DFT results

[r2SCAN] Ba3Zr2S7 [P42/mnm, #136]: formation energy from the elements = -2.19 eV/atom